Simulation summary

Calculations on the gas-phase dissociative ionization e⁻ + InMe(dmp) → In(dmp) + CH3⁺ + 2 e⁻ (dmp: 3-dimethylaminopropyl) with PBE0-D3(BJ)//ωB97X-D3(BJ) (remark: not checked against measurements) yield a thermodynamic energy threshold E_thr at 0 K of 11.25 eV.
With r²SCAN+rVV10, we obtain for the reaction [C2H6N]* + MoO2Cl2 → Cl* + [C2H6N]MoO2Cl at a full inhibitor layer of (dimethylamino)trimethylsilane (bound by SiMe3(NMe2) → SiC3H9* + C2H6N*; 0.8 per nm²) on bare amorphous HfO2 (1.19 nm² cell) (remark: not checked against measurements; one patch of a glass that a learned potential made) a ΔEr for non-interacting reactants going to non-interacting products of -0.79 eV.
With HSE06 (partly with r²SCAN force constants) + T-matrix and Boltzmann transport, we obtain for sulfur on the oxygen site in zinc oxide (ZnO) (neutral, 1e20 defects/cm³) (remark: the same calculation in r2SCAN missed its lab check) an average defect scattering rate of 1.5 THz phonons from the force-constant difference alone of 0.69 ns⁻¹, an average defect scattering rate of 2 THz phonons from the force-constant difference alone of 3.8 ns⁻¹, an average defect scattering rate of 3 THz phonons from the force-constant difference alone of 39 ns⁻¹ and an average defect scattering rate of 4 THz phonons from the force-constant difference alone of 29 ns⁻¹.
With optB88-vdW//rev-vdW-DF2, we obtain for the surface step CH3NC* + O* → CH2NC* + OH* on the (110) face of tungsten (remark: not checked against measurements) a ΔEr (each adsorbed species calculated separately) of 1.34 eV.
With PBEsol ΔSCF on r²SCAN+rVV10 geometries, we obtain for a Zr atom (bonded to 4 Cl, and to 4 Rh of the surface) of intact adsorbed ZrCl4 on bare Rh(111) (coverage 1.01 per nm²) (remark: not checked against measurements; less sure for a transition metal in a compound) a ΔBE(Zr 3d5/2) vs. Zr bonded to 4 Cl in gas-phase ZrCl4, after adding the work function Φ of the adsorbate-free surface of -3.56 eV.
Calculations on gaseous TaOCl (name: chlorooxotantalum) with ωB97M-V//ωB97X-D3(BJ) (remark: a ground state's spin is unsure; spin-contaminated; lacks the spin-orbit correction) yield a ΔE_elec(triplet − singlet) of 0.08 eV.
With r2SCAN, we obtain for C_As at the (111) intrinsic stacking fault in cubic indium arsenide (InAs) in F-43m (charge -1) a Q_Bader(C), site nearest the fault plane of -1.36 e, a dNN(C), site closest to fault plane of 2.238 Å, a Bader charge on C in the bulk-like region far from the fault of -1.36 e and a shortest bond length of C in the bulk-like region away from the fault of 2.236 Å.
Calculations on the aqueous half-reaction [Cu(C2H8N2)(H2O)3]²⁺ + e⁻ ⇌ [Cu(C2H8N2)(H2O)]⁺ + 2 H2O (ligand, in any protonation state: ethylenediamine) with r²SCAN-D4/SMD//B3LYP-D4 with no outer waters and a literature proton hydration energy (remark: the same calculation in ωB97M-V/SMD missed its lab check; the method's mean absolute error on like measurements is 0.26 V) yield a standard-state reduction potential referenced to SHE of -0.10 V.
Calculations on the reaction Al(C2H5)3* → Al(C2H5)2* + C2H5* on Al/Ni-terminated NiAl(110) precovered with 5.3 C2H5 per nm² (0.94 nm² cell) with RPBE//rev-vdW-DF2 (remark: counts from the reactant's rearranged layer; the top may be too high, as its layer is in a higher form than the reactant's; it binds differently on the clean surface) yield a change in transition-state energy from the clean surface, with both energies relative to the gas of 3.61 eV.
Calculations on the gas-phase dissociative ionization e⁻ + AlOF2 → AlF2⁺ + O + 2 e⁻ with PBE0-D3(BJ)//ωB97X-D3(BJ) (remark: not checked against measurements) yield a thermodynamic energy threshold E_thr at 0 K of 13.20 eV.
With ωB97M-V//PBE0-D3(BJ) in PySCF, we obtain for the gas-phase reaction Ir(CH2CHCHCH2)Cp → Ir(CH2CHCHCH)Cp + H (remark: not checked against measurements) a reaction enthalpy at 298 K of 416.1 kJ mol⁻¹.
With transition-state theory on r²SCAN on r²SCAN+rVV10 geometries, we obtain for one H2 molecule in organosilicate glass (SiCOH) with CH2 as a quarter of its bridges (modelled as Si32C16O48H32) (remark: not checked against measurements; the glass is a bond-switching model; uncertain by an order of magnitude or more; a real film may be far more permeable; in some cells the top is approximate, as no saddle converged) a dilute-gas permeability at 25 °C (log10 of the value in mol/(m s Pa), median of 5 cells) of -19.1, a dilute-gas permeability at 200 °C (log10 of the value in mol/(m s Pa), median of 5 cells) of -16.6 and a dilute-gas permeability at 400 °C (log10 of the value in mol/(m s Pa), median of 5 cells) of -15.3.
With HSE06, we obtain for La-doped wurtzite Zn0.67Mg0.33O with La on 8.33% of cation sites and charge-compensating vacancies on 4.17% of cation sites (stress-free, one quasi-random Zn26Mg16La4O48 cell, single domain) (remark: not checked against measurements) an e33 of 1.25 C/m2, an e31 of -0.73 C/m2, an e15 of -0.65 C/m2 and a clamped-film piezoelectric coefficient e31,f of -1.37 C/m2.
Calculations on amorphous oxide of aluminum, tin and zinc, metal atomic ratio 1:2:4 with HSE06 (remark: a learned potential made the glass; not checked against measurements; this method's gaps are too narrow, to judge by measurements on In-Ga-Zn oxides; larger cells give narrower gaps) yield a calculated energy gap including band-tail states of 2.68 eV.
Calculations on a Zn atom (with a share of the trapped electrons; neighbours O at 1.95, 2.12 and 2.29 Å; nearest metal Zn at 2.50 Å; 2.57 Å from the defect) at interstitial H (charge -1; as a hydroxyl; nearest metals Ga at 2.4 Å, Zn at 2.6 Å, Zn at 2.6 Å, In at 2.8 Å and Ga at 2.9 Å) in non-crystalline In–Ga–Zn oxide with [In]:[Ga]:[Zn] = 2:2:1 with r2SCAN (remark: a learned potential made the glass; it may ionize in a larger cell; metals trap two of the electrons, and in HSE06 such forms are almost never as stable as charge +1) yield an excess s-electron population in the atomic sphere over that of the same atom in the absence of the defect of 0.12.
With r2SCAN, we obtain for a Ga atom (bonded to 4 O; 3.14 Å from the defect) at an O vacancy (charge +2; the missing O was bonded to 3 In and 1 Zn; nearest metals Zn at 1.7 Å, In at 2.2 Å, In at 2.3 Å, Ga at 3.1 Å and Ga at 3.3 Å) in amorphous InGaZnO4 (remark: not checked against measurements; a learned potential made the glass; includes a lasting rearrangement of the glass; without the cell's charged background, about 0.2 eV higher per unit of positive charge; with the core hole its sign may differ) an initial-state ΔBE(Ga 1s) vs. the Ga mean in the defect-free film of 0.09 eV and a defect-induced initial-state shift in the Ga 1s binding energy of the same atom of 0.15 eV.
With B2GP-PLYP-D3(BJ)//ωB97X-D3(BJ), we obtain for gaseous Ta(NH2) (name: amidotantalum) (remark: the singlet is spin-contaminated, so the true gap is probably about twice this; spin-contaminated) an Eel(S = 0) − Eel(S = 1) of 0.33 eV.
Calculations on the gas-phase reaction SnH3(nPr) → SnH2 + C3H8 with CCSD(T)//PBE0-D3(BJ) (remark: not checked against measurements) yield a reaction enthalpy at 298 K of 51.6 kJ mol⁻¹.
Calculations on the reaction Mo(CH3NCH2)(N(CH3)2)3* → Mo(N(CH3)2)3* + CH3NCH2* on Si-terminated tetragonal MoSi2(112) with RPBE//rev-vdW-DF2 (remark: the saddle has no imaginary mode on a rigid slab; the surface itself rearranges) yield a forward activation barrier from the adsorbed reactant of 0.73 eV.
Calculations on the reaction Mg* + TiF4(g) → [1 Ti in Mg's place, with 2 F adsorbed]* + MgF2(g) at a top Mg atom (originally bonded to 5 O) on clean MgO(100) (1.41 nm² cell) with ωB97M-V//r²SCAN+rVV10 (remark: not checked against measurements) yield a reaction energy of the conversion of 0.95 eV.
Calculations on an O atom (bonded to 1 In, 1 Ga and 2 Zn; to 1 In, 1 Ga and 1 Zn without the defect; 3.01 Å from the defect) at interstitial H (charge +1; as a hydroxyl; nearest metals Zn at 2.4 Å, Zn at 2.5 Å, Zn at 2.6 Å, In at 2.8 Å and In at 3.6 Å) in non-crystalline In–Ga–Zn oxide with [In]:[Ga]:[Zn] = 4:2:3 with HSE06 on r²SCAN geometries (remark: such values missed their lab check; a learned potential made the glass; includes a lasting rearrangement of the glass) yield a ¹⁷O NMR quadrupolar coupling parameter C_Q of 2.84 MHz.
With r²SCAN+rVV10, we obtain for the reaction C4H10O3P* + H2 → BuPO3H2 + H* at a full inhibitor layer of butylphosphonic acid (bound by BuPO3H2 + OH* → PC4H10O3* + H2O; 3.4 per nm²) on amorphous TiO2 film surface with an areal OH density of 4.1/nm² (1.46 nm² cell) (remark: one patch of a glass that a learned potential made) a H–Ti bond length of the newly formed bond in the product of 1.73 Å.
Calculations on gaseous CH2SH (name: sulfanylmethyl radical) with r²SCAN-D4//ωB97X-D3(BJ) (remark: this method's mean absolute error is over its lab check's limit) yield an adiabatic electron affinity (AEA) of 0.40 eV.
With HSE06 ΔSCF on r²SCAN+rVV10 geometries, we obtain for an N atom (in C6H19HfN4; bonded to 2 H and N, and to Si of the surface) of the adsorbed product of the step O-Hf(NEtMe)3* + N2H4 → O-Hf(NEtMe)2(NHNH2)* + HNEtMe (earlier: Hf(NEtMe)4 binds at O-H and loses NEtMe as HNEtMe) on silanol-terminated SiO2 (α-cristobalite, (101) face) with 4.9 single ≡Si–OH sites per nm² (coverage 0.61 per nm²) (remark: its lab check passed, but had no case like this; the product may have lower forms) a BE(N 1s) relative to E_vac of the surface prior to adsorption (single-line experimental calibration) of 406.68 eV.